First-principles data

With RPBE, we obtain for niobium incorporated on the nickel sublattice in cubic NiSi$_{2}$ (Fm$\bar{3}$m) (remark: not checked against measurements) a one third of the trace of the isotropic elastic dipole tensor, Tr(P)/3 (positive if the defect expands the lattice) of 12.2 eV. Calculations on a surface Ti atom (bonded to 5 N, and to C of the adsorbate; 0.1 Å below the adsorbate-free surface's top heavy atom) beside intact adsorbed GaEt3 on pristine TiN(100) (surface coverage 0.86 nm⁻²) with r²SCAN ΔSCF on r²SCAN+rVV10 geometries (remark: its lab check passed, but had no case like this; its calibration, in a metal, may not carry over) yield a Ti 2p3/2 BE (vs. E$_{F}$, one-point calibration to experiment) of 454.80 eV. Calculations on the reaction H2(g) + F* → H* + HF(g) (exchange with a surface group; the two bonds swap partners) at a surface Ge atom on fluorine-terminated Ge(111) surface (slab model with a 1.25 nm² lateral cell) with transition-state theory on rev-vdW-DF2//r²SCAN+rVV10 (remark: not checked against measurements) yield a log10 of the reaction rate per free site in s⁻¹ from the gas at 1 Torr and 300 °C of -9.1, a log10 of the reaction rate per free site in s⁻¹ from the gas at 1 Torr and 400 °C of -7.2 and a log10 of the reaction rate per free site in s⁻¹ from the gas at 1 Torr and 500 °C of -5.7. Calculations on the etch step (*N)2(*NH)Si(NH2) + SF4(g) → (*N)2(*NH)SiF + SF3(NH2)(g) (SF4 replacing NH2) on β-Si$_{3}$N$_{4}$(0001) with 6.0 × 10^14 cm⁻² NH$_{2}$ and 6.0 × 10^14 cm⁻² NH (periodic surface cell, 1.50 nm² in area) with r²SCAN+rVV10 (remark: this method missed its lab check on barriers) yield an intrinsic activation energy (relative to the adsorbed reactant) of 1.36 eV, a transition-state energy relative to the separated reactants of 0.69 eV and a reverse barrier from the adsorbed products of 2.96 eV. With ωB97X-D3(BJ), we obtain for gaseous BBr3 (name: boron tribromide) a harmonic frequency 1 of 6 (lowest to highest) of 152 cm⁻¹, a harmonic frequency 2 of 6 (lowest to highest) of 153 cm⁻¹, a harmonic frequency 3 of 6 (lowest to highest) of 289 cm⁻¹, a harmonic frequency 4 of 6 (lowest to highest) of 390 cm⁻¹, a harmonic frequency 5 of 6 (lowest to highest) of 862 cm⁻¹ and a harmonic frequency 6 of 6 (lowest to highest) of 863 cm⁻¹. Calculations on an isolated pair of neutral Ar and Kr atoms (lowest electronic state found) with scalar-relativistic r²SCAN yield an energy spacing of the two most stable electronic configurations identified at an interatomic distance of 0.45 Å of 0.48 eV, an energy spacing of the two most stable electronic configurations identified at an interatomic distance of 0.5 Å of 0.32 eV, an energy spacing of the two most stable electronic configurations identified at an interatomic distance of 0.6 Å of 0.06 eV, an energy spacing of the two most stable electronic configurations identified at an interatomic distance of 0.7 Å of 0.89 eV, an energy spacing of the two most stable electronic configurations identified at an interatomic distance of 0.8 Å of 0.76 eV and an energy spacing of the two most stable electronic configurations identified at an interatomic distance of 0.9 Å of 0.63 eV. With r²SCAN, we obtain for ZrO$_{2}$ + 18.8 at.% Al (cation basis), orthorhombic Pbca, antipolar, with 4.69% of O sites empty to balance the dopant charge (fully relaxed, single Zr$_{26}$Al$_{6}$O$_{61}$ SQS) (remark: not checked against measurements; the polar phase is strongly distorted) a total energy difference with respect to the polar Pca2_1 polymorph of -6.1 meV per formula unit. Calculations on orthorhombic Zn$_{5}$Sr (Pnma) (r2SCAN-relaxed structure, b < c < a) with r²SCAN + spin-orbit coupling + Boltzmann transport with a constant mean free path (remark: the same calculation in r2SCAN missed its lab check; a component's sign depends on the scattering that is assumed) yield a weak-field ordinary Hall coefficient at 295 K with the magnetic field along the a axis of 3.80 ×10⁻¹⁰ m³/C, an ordinary R$_{H}$ (B ∥ b, B → 0, 295 K) of 2.43 ×10⁻¹⁰ m³/C, an ordinary Hall coefficient R$_{0}$ in the low-field limit (T = 295 K, H ∥ c, negative for electrons) of 4.17 ×10⁻¹⁰ m³/C and an ordinary R$_{H}$ at 295 K (low-field limit, directional average, negative if electron-like) of 3.47 ×10⁻¹⁰ m³/C. Calculations on the reaction Mo(CH2CHCH2)Cp(CO)2* + H* → MoCp(CO)2* + CH3CHCH2* on Mo(110) with r²SCAN+rVV10//rev-vdW-DF2 (remark: the same calculation in rev-vdW-DF2 missed its lab check; only an estimate, as no saddle converged) yield an activation barrier from reactants adsorbed at infinite separation of 1.74 eV. Calculations on the reaction Si-H + NH3 → Si-NH2 + H2 of one molecule with one Si-H bond in hydrogenated amorphous silicon carbonitride (SiCN:H) with 21% H (modelled as Si46N32C26H28) (at one 1.49 Å bond picked for a low transition state, with the attacked Si bonded to 1 H and 3 C, and the leaving H to 1 Si) with r²SCAN+rVV10 (remark: this method missed its lab check on reaction energies; the glass is a bond-switching model; this glass's gap and easiest reactions may be those of defects) yield a Δ$_{r}$G at 25 °C and gas partial pressures of 1 bar each, with the by-product released as a gas of -0.63 eV, a Δ$_{r}$G at 400 °C and gas partial pressures of 1 bar each, with the by-product released as a gas of -0.55 eV and a Δ$_{r}$G at 900 °C and gas partial pressures of 1 bar each, with the by-product released as a gas of -0.49 eV. Calculations on bis(cyclopentadienyl)ruthenium adsorbed on bare NiAl(110) (0.92 nm² cell) with transition-state theory on rev-vdW-DF2//r²SCAN+rVV10 (remark: not checked against measurements) yield an Arrhenius desorption activation energy of the intact molecule at 250 °C of 0.49 eV, a log10 of the molecular desorption rate constant in s⁻¹ at 150 °C of 10.2, a log10 of the molecular desorption rate constant in s⁻¹ at 250 °C of 11.3, a log10 of the molecular desorption rate constant in s⁻¹ at 350 °C of 12.1 and a log10 of the molecular desorption rate constant in s⁻¹ at 450 °C of 12.6. Calculations on an O atom (bonded to 1 In, 2 Ga and 1 Zn; 3.79 Å from the defect) at an O vacancy holding one H (charge +1; as H on metal; the missing O was bonded to 3 Ga; nearest metals Ga at 1.6 Å, Ga at 2.1 Å, Ga at 2.7 Å, Ga at 2.8 Å and In at 3.3 Å) in amorphous InGaZnO4 (cooled at 3 K/ps) with HSE06 on r²SCAN geometries (remark: such values missed their lab check; a learned potential made the glass; includes a lasting rearrangement of the glass) yield a ¹⁷O NMR quadrupolar coupling parameter C_Q of -2.88 MHz. With rev-vdW-DF2, we obtain for a 4-layer WSe$_{2}$ slab with the stacking sequence AbA BcB CbC AcA (registry given bottom first, anions in caps) (remark: not checked against measurements) a separation of the closest atomic planes of layers 1 and 2 (numbered bottom to top) of 3.183 Å, a separation of the closest atomic planes of layers 2 and 3 (numbered bottom to top) of 3.175 Å and a separation of the closest atomic planes of layers 3 and 4 (numbered bottom to top) of 3.183 Å. Calculations on the gas-phase dissociation SiH3(CH2SiMe3)⁺ → SiH3⁺ + CH2SiMe3 with ωB97M-V//ωB97X-D3(BJ) (remark: not checked against measurements) yield a ΔE$_{diss}$(0 K) of 2.58 eV. Calculations on aluminum vacancy migration in hexagonal AlTa$_{2}$C (P6$_{3}$/mmc) (diffusion of the material's own atoms) with r²SCAN yield a ΔV$_{rel}$ (ground state) of -1.0 Å³ and a saddle-point relaxation volume of 0.9 Å³. Calculations on Pca2₁ HfO$_{2}$ with Y on 3.12% and Nb on 3.12% of the cation sites (zero stress, single Hf$_{30}$YNbO$_{64}$ SQS, homogeneous polarization switching via Pbcm, O ions crossing the cation planes) with LDA (remark: the same calculation in r2SCAN+rVV10 missed its lab check; real films switch at far lower fields) yield an intrinsic coercive field from max. dE/dP along the path, forward switching of 19.5 MV/cm and a backward intrinsic coercive field (maximum-slope estimate from the switching path) of 21.3 MV/cm.